With HSE06, we obtain for the Zn-vacancy pair (Zn_Ga–V_P) in gallium phosphide (charge +1, spin 1/2, about C3v symmetry, nucleus: P with 4 Ga at 2.32 to 2.39 Å, 2.32 Å from the atom with the most spin, mean of 6 alike) (remark: this charge is never the stable one; the isotropic part lacks core polarization) an isotropic component of the phosphorus-31 hyperfine tensor of 5.00 MHz and a dipolar ³¹P hyperfine coupling T (A∥ = A_iso + 2T) of 3.40 MHz.

With DD-PBE0 on HSE06 geometries, we obtain for the P-P pair (P_Si–P_Si) in zircon-type hafnium silicate (charge +1, spin 1/2, about C1 symmetry, nucleus: P with 4 O at 1.60 to 1.68 Å, part of the defect and with the most spin) (remark: this charge is never the stable one; the isotropic part lacks core polarization) an isotropic component of the phosphorus-31 hyperfine tensor of 2980 MHz and a dipolar ³¹P hyperfine coupling T (A∥ = A_iso + 2T) of 132 MHz.

With PBEsol on HSE06 geometries, we obtain for the P-Si pair (P_In–Si_In) in indium phosphide (charge +2, spin 1/2, about Cs symmetry, nucleus: P with 3 P at 2.24 to 2.25 Å, part of the defect, 2.8 Å from the atom with the most spin) (remark: the isotropic part lacks core polarization; in a test radical the isotropic part was over 25% off the all-electron value) an isotropic component of the phosphorus-31 hyperfine tensor of 1456 MHz and a dipolar ³¹P hyperfine coupling T (A∥ = A_iso + 2T) of 53.6 MHz.

Calculations on Mg on Si's site next to P on C's site in 4H-SiC (P63mc) (4H polytype, charge +2, spin 3/2, on the quasi-cubic site of C and the quasi-cubic site of Si, about C3v symmetry, nucleus: P with 3 Si at 2.17 Å and 1 Mg at 2.39 Å, part of the defect, 3.18 Å from the atom with the most spin) with HSE06 (remark: the isotropic part lacks core polarization) yield an isotropic component of the phosphorus-31 hyperfine tensor of 136 MHz and a dipolar ³¹P hyperfine coupling T (A∥ = A_iso + 2T) of 26.2 MHz.